DFT results

With PET-OMat-S (machine-learned potential), we obtain for Y$_2$Sn$_3$Si$_2$ [C2/m] a lowest optical phonon at the zone centre (negative if imaginary) of 64.66 cm⁻¹.